First-principles data

r2SCAN+rVV10 predicts that a shorted capacitor of polar (Pca21) Hf0.5Zr0.5O2 (001) between Mo(110) electrodes (8 cation planes thick, ordered alloy, bcc Mo strained to fit the film, abrupt single-domain model, polarization counted from cubic fluorite, with Hf in place of all the outermost cations at its top interface, polarized away from the top interface, at the interface that the polarization points toward) (remark: not checked against measurements) has a 2D density of Zr(film)···Mo(electrode) close contacts of 13.9 per nm², a smallest interatomic separation between film-side Zr and electrode-side Mo of 2.81 Å and an average Zr–Mo contact length (Zr in the film, Mo in the electrode) of 3.19 Å.